Calculations on Pca2₁ ZrO2 with 3.12% Ca on cation sites, compensated by vacancies on 1.56% of O sites (mechanically free, single Zr31CaO63 SQS, monodomain, long axis as 1, polarization as 3, sign of P taken from the fluorite reference) with r2SCAN+rVV10 (remark: not checked against measurements) yield an elastic stiffness coefficient c11 (Voigt notation) of 362 GPa, an elastic stiffness coefficient c22 (Voigt notation) of 373 GPa, an elastic stiffness coefficient c33 (Voigt notation) of 370 GPa, an elastic stiffness coefficient c23 (Voigt notation) of 124 GPa, an elastic stiffness coefficient c13 (Voigt notation) of 113 GPa and an elastic stiffness coefficient c12 (Voigt notation) of 145 GPa.

Calculations on Pca2₁ Hf0.5Zr0.5O2 with 3.12% Sr on cation sites, compensated by vacancies on 1.56% of O sites ((001) thin film under -2% epitaxial strain, equal biaxial, one Zr16Hf15SrO63 SQS supercell, single-domain, Cartesian 1 along the longest lattice vector of the polar cell, 3 along +P with fluorite as the zero of polarization) with r²SCAN (remark: not checked against measurements) yield an elastic stiffness coefficient c11 (Voigt notation) of 426 GPa, an elastic stiffness coefficient c22 (Voigt notation) of 381 GPa, an elastic stiffness coefficient c33 (Voigt notation) of 404 GPa, an elastic stiffness coefficient c23 (Voigt notation) of 141 GPa, an elastic stiffness coefficient c13 (Voigt notation) of 134 GPa and an elastic stiffness coefficient c12 (Voigt notation) of 185 GPa.

Calculations on wurtzite AlN with 4.17% B and 4.17% La on the cation sublattice (zero pressure, one Al44B2La2N48 SQS, single-domain state) with r²SCAN (remark: not checked against measurements) yield an elastic stiffness coefficient c11 (Voigt notation) of 368 GPa, an elastic stiffness coefficient c12 (Voigt notation) of 137 GPa, an elastic stiffness coefficient c13 (Voigt notation) of 109 GPa, an elastic stiffness coefficient c33 (Voigt notation) of 365 GPa and an elastic stiffness coefficient c44 (Voigt notation) of 109 GPa.

Calculations on wurtzite-structure GaN with 33.3% of its cation sites occupied by Gd ((0001) film, -1% biaxial strain, one Ga32Gd16N48 SQS, single-domain) with LDA (remark: not checked against measurements) yield an elastic stiffness coefficient c11 (Voigt notation) of 229 GPa, an elastic stiffness coefficient c12 (Voigt notation) of 128 GPa, an elastic stiffness coefficient c13 (Voigt notation) of 126 GPa, an elastic stiffness coefficient c33 (Voigt notation) of 237 GPa and an elastic stiffness coefficient c44 (Voigt notation) of 50 GPa.

Calculations on wurtzite AlN with 16.7% Be and 16.7% Ti on the cation sublattice (zero pressure, one Al32Be8Ti8N48 SQS, single-domain state) with r2SCAN+rVV10 (remark: not checked against measurements) yield an elastic stiffness coefficient c11 (Voigt notation) of 353 GPa, an elastic stiffness coefficient c12 (Voigt notation) of 142 GPa, an elastic stiffness coefficient c13 (Voigt notation) of 125 GPa, an elastic stiffness coefficient c33 (Voigt notation) of 267 GPa and an elastic stiffness coefficient c44 (Voigt notation) of 113 GPa.

Calculations on Pca2₁ ZrO2 with 3.12% C on the cation sites (mechanically free, single Zr31CO64 SQS, monodomain, long axis as 1, polarization as 3, sign of P taken from the fluorite reference) with r2SCAN+rVV10 (remark: not checked against measurements) yield an elastic stiffness coefficient c11 (Voigt notation) of 357 GPa, an elastic stiffness coefficient c22 (Voigt notation) of 368 GPa, an elastic stiffness coefficient c33 (Voigt notation) of 370 GPa, an elastic stiffness coefficient c23 (Voigt notation) of 124 GPa, an elastic stiffness coefficient c13 (Voigt notation) of 111 GPa and an elastic stiffness coefficient c12 (Voigt notation) of 137 GPa.

With r²SCAN, we obtain for ZrO2 in the polar orthorhombic Pca2_1 structure doped with Ge at 3.12% of cation sites and containing uncompensated O vacancies at 3.12% of O sites (mechanically free, single Zr31GeO62 SQS, monodomain, long axis as 1, polarization as 3, sign of P taken from the fluorite reference) (remark: not checked against measurements) an elastic stiffness coefficient c11 (Voigt notation) of 326 GPa, an elastic stiffness coefficient c22 (Voigt notation) of 350 GPa, an elastic stiffness coefficient c33 (Voigt notation) of 344 GPa, an elastic stiffness coefficient c23 (Voigt notation) of 117 GPa, an elastic stiffness coefficient c13 (Voigt notation) of 97 GPa and an elastic stiffness coefficient c12 (Voigt notation) of 126 GPa.

With GGA-PBEsol, we obtain for wurtzite-structure AlN with 41.7% of its cation sites occupied by Lu (zero pressure, one Al28Lu20N48 SQS, single-domain state) (remark: not checked against measurements) an elastic stiffness coefficient c11 (Voigt notation) of 251 GPa, an elastic stiffness coefficient c12 (Voigt notation) of 132 GPa, an elastic stiffness coefficient c13 (Voigt notation) of 127 GPa, an elastic stiffness coefficient c33 (Voigt notation) of 180 GPa and an elastic stiffness coefficient c44 (Voigt notation) of 80 GPa.

With r2SCAN+rVV10, we obtain for wurtzite AlN with 8.33% Ga and 8.33% La on the cation sublattice (zero pressure, one Al40Ga4La4N48 SQS, single-domain state) (remark: not checked against measurements) an elastic stiffness coefficient c11 (Voigt notation) of 334 GPa, an elastic stiffness coefficient c12 (Voigt notation) of 136 GPa, an elastic stiffness coefficient c13 (Voigt notation) of 108 GPa, an elastic stiffness coefficient c33 (Voigt notation) of 334 GPa and an elastic stiffness coefficient c44 (Voigt notation) of 91 GPa.

Calculations on wurtzite AlN with Ge on 18.8% of the cation sites and compensating vacancies on 6.25% of the cation sites (stress-free, one quasi-random Al36Ge9N48 cell, single domain) with r2SCAN+rVV10 (remark: not checked against measurements) yield an elastic stiffness coefficient c11 (Voigt notation) of 357 GPa, an elastic stiffness coefficient c12 (Voigt notation) of 122 GPa, an elastic stiffness coefficient c13 (Voigt notation) of 95 GPa, an elastic stiffness coefficient c33 (Voigt notation) of 340 GPa and an elastic stiffness coefficient c44 (Voigt notation) of 106 GPa.

Calculations on wurtzite-structure Al0.75Sc0.25N with 2.08% of its cation sites occupied by Y (zero pressure, one Al35Sc12YN48 SQS, single-domain state) with r²SCAN (remark: not checked against measurements) yield an elastic stiffness coefficient c11 (Voigt notation) of 322 GPa, an elastic stiffness coefficient c12 (Voigt notation) of 144 GPa, an elastic stiffness coefficient c13 (Voigt notation) of 127 GPa, an elastic stiffness coefficient c33 (Voigt notation) of 247 GPa and an elastic stiffness coefficient c44 (Voigt notation) of 102 GPa.

Calculations on Pca21-phase HfO2 doped with 12.5% Al and 6.25% Ti (cation-site basis) and containing 3.12% compensating O vacancies (O-site basis) (mechanically free, single Hf26Al4Ti2O62 SQS, monodomain, long axis as 1, polarization as 3, sign of P taken from the fluorite reference) with LDA (remark: not checked against measurements) yield an elastic stiffness coefficient c11 (Voigt notation) of 300 GPa, an elastic stiffness coefficient c22 (Voigt notation) of 377 GPa, an elastic stiffness coefficient c33 (Voigt notation) of 357 GPa, an elastic stiffness coefficient c23 (Voigt notation) of 119 GPa, an elastic stiffness coefficient c13 (Voigt notation) of 76 GPa and an elastic stiffness coefficient c12 (Voigt notation) of 124 GPa.

With r2SCAN+rVV10, we obtain for wurtzite-structure Al0.75Sc0.25N with 8.33% of its cation sites occupied by La ((0001) film, 0% biaxial strain, one Al32Sc12La4N48 SQS, single-domain) (remark: not checked against measurements) an elastic stiffness coefficient c11 (Voigt notation) of 270 GPa, an elastic stiffness coefficient c12 (Voigt notation) of 142 GPa, an elastic stiffness coefficient c13 (Voigt notation) of 118 GPa, an elastic stiffness coefficient c33 (Voigt notation) of 234 GPa and an elastic stiffness coefficient c44 (Voigt notation) of 82 GPa.

Calculations on wurtzite AlN with Mg on 16.7% of the cation sites and Zr on 16.7% of the cation sites ((0001) film at 0% biaxial strain, one quasi-random Al32Mg8Zr8N48 cell, single domain) with r2SCAN+rVV10 (remark: not checked against measurements) yield an elastic stiffness coefficient c11 (Voigt notation) of 306 GPa, an elastic stiffness coefficient c12 (Voigt notation) of 140 GPa, an elastic stiffness coefficient c13 (Voigt notation) of 122 GPa, an elastic stiffness coefficient c33 (Voigt notation) of 233 GPa and an elastic stiffness coefficient c44 (Voigt notation) of 98 GPa.

With LDA, we obtain for wurtzite AlN with 8.33% Mg and 8.33% Hf on the cation sublattice (zero pressure, one Al40Mg4Hf4N48 SQS, single-domain state) (remark: not checked against measurements) an elastic stiffness coefficient c11 (Voigt notation) of 349 GPa, an elastic stiffness coefficient c12 (Voigt notation) of 146 GPa, an elastic stiffness coefficient c13 (Voigt notation) of 122 GPa, an elastic stiffness coefficient c33 (Voigt notation) of 290 GPa and an elastic stiffness coefficient c44 (Voigt notation) of 104 GPa.

With r²SCAN, we obtain for Pca2₁ ZrO2 with 6.25% Y on cation sites, compensated by vacancies on 1.56% of O sites ((001) thin film under -3% epitaxial strain, equal biaxial, one Zr30Y2O63 SQS supercell, single-domain, Cartesian 1 along the longest lattice vector of the polar cell, 3 along +P with fluorite as the zero of polarization) (remark: not checked against measurements) an elastic stiffness coefficient c11 (Voigt notation) of 432 GPa, an elastic stiffness coefficient c22 (Voigt notation) of 378 GPa, an elastic stiffness coefficient c33 (Voigt notation) of 416 GPa, an elastic stiffness coefficient c23 (Voigt notation) of 155 GPa, an elastic stiffness coefficient c13 (Voigt notation) of 141 GPa and an elastic stiffness coefficient c12 (Voigt notation) of 209 GPa.

Calculations on polar orthorhombic (Pca21) ZrO2 with La on 6.25% of the cation sites and W on 3.12% of the cation sites (mechanically free, single Zr29La2WO64 SQS, monodomain, long axis as 1, polarization as 3, sign of P taken from the fluorite reference) with GGA-PBEsol (remark: not checked against measurements) yield an elastic stiffness coefficient c11 (Voigt notation) of 318 GPa, an elastic stiffness coefficient c22 (Voigt notation) of 355 GPa, an elastic stiffness coefficient c33 (Voigt notation) of 341 GPa, an elastic stiffness coefficient c23 (Voigt notation) of 123 GPa, an elastic stiffness coefficient c13 (Voigt notation) of 102 GPa and an elastic stiffness coefficient c12 (Voigt notation) of 131 GPa.

With r2SCAN+rVV10, we obtain for polar orthorhombic (Pca21) Hf0.5Zr0.5O2 with Sc on 6.25% of the cation sites and compensating vacancies on 1.56% of the O sites ((001) film at +1% biaxial strain, one quasi-random Hf15Zr15Sc2O63 cell, single domain, axis 1 the long one and 3 along the polarization as counted from fluorite) (remark: not checked against measurements) an elastic stiffness coefficient c11 (Voigt notation) of 334 GPa, an elastic stiffness coefficient c22 (Voigt notation) of 382 GPa, an elastic stiffness coefficient c33 (Voigt notation) of 374 GPa, an elastic stiffness coefficient c23 (Voigt notation) of 120 GPa, an elastic stiffness coefficient c13 (Voigt notation) of 99 GPa and an elastic stiffness coefficient c12 (Voigt notation) of 121 GPa.

With LDA, we obtain for wurtzite-structure Al0.67Sc0.33N with 4.17% of its cation sites occupied by Gd (zero pressure, one Al30Sc16Gd2N48 SQS, single-domain state) (remark: not checked against measurements) an elastic stiffness coefficient c11 (Voigt notation) of 295 GPa, an elastic stiffness coefficient c12 (Voigt notation) of 158 GPa, an elastic stiffness coefficient c13 (Voigt notation) of 139 GPa, an elastic stiffness coefficient c33 (Voigt notation) of 178 GPa and an elastic stiffness coefficient c44 (Voigt notation) of 99 GPa.

With r²SCAN, we obtain for wurtzite-structure AlN with 8.33% of its cation sites occupied by In ((0001) film, +3% biaxial strain, one Al44In4N48 SQS, single-domain) (remark: not checked against measurements) an elastic stiffness coefficient c11 (Voigt notation) of 332 GPa, an elastic stiffness coefficient c12 (Voigt notation) of 94 GPa, an elastic stiffness coefficient c13 (Voigt notation) of 101 GPa, an elastic stiffness coefficient c33 (Voigt notation) of 289 GPa and an elastic stiffness coefficient c44 (Voigt notation) of 122 GPa.

With r²SCAN, we obtain for wurtzite GaN with Mg on 8.33% of the cation sites and Zr on 8.33% of the cation sites ((0001) film at -2% biaxial strain, one quasi-random Ga40Mg4Zr4N48 cell, single domain) (remark: not checked against measurements) an elastic stiffness coefficient c11 (Voigt notation) of 345 GPa, an elastic stiffness coefficient c12 (Voigt notation) of 157 GPa, an elastic stiffness coefficient c13 (Voigt notation) of 112 GPa, an elastic stiffness coefficient c33 (Voigt notation) of 358 GPa and an elastic stiffness coefficient c44 (Voigt notation) of 78 GPa.

With r2SCAN+rVV10, we obtain for wurtzite GaN with In on 16.7% of the cation sites ((0001) film at -1% biaxial strain, one quasi-random Ga40In8N48 cell, single domain) (remark: not checked against measurements) an elastic stiffness coefficient c11 (Voigt notation) of 347 GPa, an elastic stiffness coefficient c12 (Voigt notation) of 147 GPa, an elastic stiffness coefficient c13 (Voigt notation) of 105 GPa, an elastic stiffness coefficient c33 (Voigt notation) of 383 GPa and an elastic stiffness coefficient c44 (Voigt notation) of 84 GPa.

Calculations on Pca2₁ Hf0.5Zr0.5O2 with 18.8% Sb on cation sites, compensated by vacancies on 4.69% of O sites (mechanically free, single Hf13Zr13Sb6O61 SQS, monodomain, long axis as 1, polarization as 3, sign of P taken from the fluorite reference) with GGA-PBEsol (remark: not checked against measurements) yield an elastic stiffness coefficient c11 (Voigt notation) of 274 GPa, an elastic stiffness coefficient c22 (Voigt notation) of 290 GPa, an elastic stiffness coefficient c33 (Voigt notation) of 298 GPa, an elastic stiffness coefficient c23 (Voigt notation) of 107 GPa, an elastic stiffness coefficient c13 (Voigt notation) of 85 GPa and an elastic stiffness coefficient c12 (Voigt notation) of 106 GPa.

Calculations on wurtzite GaN with 8.33% Ca and 8.33% Ti on the cation sublattice ((0001) film, -2% biaxial strain, one Ga40Ca4Ti4N48 SQS, single-domain) with r²SCAN (remark: not checked against measurements) yield an elastic stiffness coefficient c11 (Voigt notation) of 327 GPa, an elastic stiffness coefficient c12 (Voigt notation) of 153 GPa, an elastic stiffness coefficient c13 (Voigt notation) of 112 GPa, an elastic stiffness coefficient c33 (Voigt notation) of 338 GPa and an elastic stiffness coefficient c44 (Voigt notation) of 74 GPa.

Calculations on Pca2₁ ZrO2 with 6.25% Be on cation sites, compensated by vacancies on 3.12% of O sites (mechanically free, single Zr30Be2O62 SQS, monodomain, long axis as 1, polarization as 3, sign of P taken from the fluorite reference) with r2SCAN+rVV10 (remark: not checked against measurements) yield an elastic stiffness coefficient c11 (Voigt notation) of 338 GPa, an elastic stiffness coefficient c22 (Voigt notation) of 347 GPa, an elastic stiffness coefficient c33 (Voigt notation) of 348 GPa, an elastic stiffness coefficient c23 (Voigt notation) of 118 GPa, an elastic stiffness coefficient c13 (Voigt notation) of 101 GPa and an elastic stiffness coefficient c12 (Voigt notation) of 130 GPa.

With r²SCAN, we obtain for Pca2₁ Hf0.5Zr0.5O2 with 6.25% Gd on cation sites, compensated by vacancies on 1.56% of O sites ((001) thin film under -2% epitaxial strain, equal biaxial, one Hf15Zr15Gd2O63 SQS supercell, single-domain, Cartesian 1 along the longest lattice vector of the polar cell, 3 along +P with fluorite as the zero of polarization) (remark: not checked against measurements) an elastic stiffness coefficient c11 (Voigt notation) of 421 GPa, an elastic stiffness coefficient c22 (Voigt notation) of 387 GPa, an elastic stiffness coefficient c33 (Voigt notation) of 408 GPa, an elastic stiffness coefficient c23 (Voigt notation) of 143 GPa, an elastic stiffness coefficient c13 (Voigt notation) of 135 GPa and an elastic stiffness coefficient c12 (Voigt notation) of 187 GPa.

With r²SCAN, we obtain for wurtzite-structure AlN with 16.7% of its cation sites occupied by Lu ((0001) film, -1% biaxial strain, one Al40Lu8N48 SQS, single-domain) (remark: not checked against measurements) an elastic stiffness coefficient c11 (Voigt notation) of 346 GPa, an elastic stiffness coefficient c12 (Voigt notation) of 149 GPa, an elastic stiffness coefficient c13 (Voigt notation) of 123 GPa, an elastic stiffness coefficient c33 (Voigt notation) of 313 GPa and an elastic stiffness coefficient c44 (Voigt notation) of 98 GPa.

With r2SCAN+rVV10, we obtain for wurtzite Al0.67Sc0.33N with 8.33% Ca and 8.33% Si on the cation sublattice (zero pressure, one Al24Sc16Si4Ca4N48 SQS, single-domain state) (remark: not checked against measurements) an elastic stiffness coefficient c11 (Voigt notation) of 274 GPa, an elastic stiffness coefficient c12 (Voigt notation) of 143 GPa, an elastic stiffness coefficient c13 (Voigt notation) of 126 GPa, an elastic stiffness coefficient c33 (Voigt notation) of 192 GPa and an elastic stiffness coefficient c44 (Voigt notation) of 91 GPa.

Calculations on ZrO2 in the polar orthorhombic Pca2_1 structure doped with Ge at 6.25% of cation sites and containing uncompensated O vacancies at 1.56% of O sites (mechanically free, single Zr30Ge2O63 SQS, monodomain, long axis as 1, polarization as 3, sign of P taken from the fluorite reference) with r2SCAN+rVV10 (remark: not checked against measurements) yield an elastic stiffness coefficient c11 (Voigt notation) of 330 GPa, an elastic stiffness coefficient c22 (Voigt notation) of 357 GPa, an elastic stiffness coefficient c33 (Voigt notation) of 349 GPa, an elastic stiffness coefficient c23 (Voigt notation) of 117 GPa, an elastic stiffness coefficient c13 (Voigt notation) of 95 GPa and an elastic stiffness coefficient c12 (Voigt notation) of 126 GPa.

With LDA, we obtain for wurtzite-structure GaN with 33.3% of its cation sites occupied by Lu ((0001) film, -1% biaxial strain, one Ga32Lu16N48 SQS, single-domain) (remark: not checked against measurements) an elastic stiffness coefficient c11 (Voigt notation) of 271 GPa, an elastic stiffness coefficient c12 (Voigt notation) of 145 GPa, an elastic stiffness coefficient c13 (Voigt notation) of 129 GPa, an elastic stiffness coefficient c33 (Voigt notation) of 245 GPa and an elastic stiffness coefficient c44 (Voigt notation) of 64 GPa.

With r2SCAN+rVV10, we obtain for Pca2₁ Hf0.5Zr0.5O2 with 6.25% Ga on cation sites, compensated by vacancies on 1.56% of O sites ((001) thin film under -3% epitaxial strain, equal biaxial, one Hf15Zr15Ga2O63 SQS supercell, single-domain, Cartesian 1 along the longest lattice vector of the polar cell, 3 along +P with fluorite as the zero of polarization) (remark: not checked against measurements) an elastic stiffness coefficient c11 (Voigt notation) of 445 GPa, an elastic stiffness coefficient c22 (Voigt notation) of 411 GPa, an elastic stiffness coefficient c33 (Voigt notation) of 442 GPa, an elastic stiffness coefficient c23 (Voigt notation) of 169 GPa, an elastic stiffness coefficient c13 (Voigt notation) of 136 GPa and an elastic stiffness coefficient c12 (Voigt notation) of 218 GPa.

With r2SCAN+rVV10, we obtain for Pca2₁ Hf0.5Zr0.5O2 with 12.5% Ce on the cation sites ((111) thin film under 0% epitaxial strain, equal biaxial, one Hf14Zr14Ce4O64 SQS supercell, single-domain, Cartesian 1 along the longest lattice vector of the polar cell, 3 along +P with fluorite as the zero of polarization) (remark: not checked against measurements) an elastic stiffness coefficient c11 (Voigt notation) of 362 GPa, an elastic stiffness coefficient c22 (Voigt notation) of 388 GPa, an elastic stiffness coefficient c33 (Voigt notation) of 380 GPa, an elastic stiffness coefficient c23 (Voigt notation) of 136 GPa, an elastic stiffness coefficient c13 (Voigt notation) of 119 GPa and an elastic stiffness coefficient c12 (Voigt notation) of 147 GPa.